Li2SnI6 (space group R-3) was studied in vdW-DF3-opt2, where its formation energy equals -1.05 eV per atom. Within HSE, V5Al (space group Cmmm) is found to have a bulk modulus of 186 GPa. BaRhZn2 (space group R3m) was studied in r²SCAN, where its formation energy equals -0.38 eV per atom. Cs2BaZn2Se3S (space group Cm) was studied in r²SCAN (remark: doubtful), where its hole mass (harmonic mean over directions) equals 0.881 m_e. Ti2TaSn (space group Ama2) was studied in GGA-PBEsol (remark: doubtful), where its phonon-limited resistivity at 300 K equals 156.6 μΩ cm. Within vdW-DF-cx, ScNi5 (space group Cmmm) is found to have a magnetic moment of 0.16 μB per atom. Mg6Si2N (space group Fm-3m) was studied in GGA-PBEsol, where its lowest optical phonon at the zone centre (negative if imaginary) equals 50.13 cm⁻¹. Within MS2, Ca2AgAs (space group Fm-3m) is found to have a volume of 24.0 Å³ per atom. In4GaAlP2As4 (space group P1) was studied in MACE-MPA-0 (machine-learned potential), where its bulk modulus equals 60 GPa. Within GGA-PBEsol, In2GaP3 (space group I-4m2) (P = 2 GPa) is found to have a volume of 22.9 Å³ per atom. As measured, VS (phase not stated) has a density of 4.89 g/cm³ (specific gravity). Within r²SCAN, vanadium monosulfide (space group P-6m2) is found to have a lattice constant a of 3.143 Å, a lattice constant c of 3.073 Å, a density of 5.241 g/cm³, a mean distance to the nearest neighbour of 2.378 Å and a mean distance from V to its 6 nearest neighbours of 2.378 Å. Within r²SCAN, SrCu2SiS4 (space group I-42m) ((001) biaxial strain, ε = +3.6%) is found to have a mean electronic relative permittivity of 6.359 and a long-wavelength refractive index (mean over directions) of 2.522. Within SCAN0, GaAlPSb (space group Pmm2) ((010) in-plane biaxial strain of +3%, no out-of-plane cell relaxation) is found to have a calculated smallest direct gap of 1.476 eV. Within r²SCAN, CdSiCl6 (space group R-3) is found to have a formation energy of -1.17 eV per atom. AuSiAs (space group R3m) (uniaxial strain ε = +3% along [11-20]) was studied in TASK, where its calculated band gap equals 1.39 eV. Within r²SCAN, SiGe (space group R3) is found to have a volume of 19.6 Å³ per atom.